Computed values

half-Heusler TiPdGe / DFT (LDA) / calculated smallest valence-to-conduction band gap at the same k-point 1.542 eV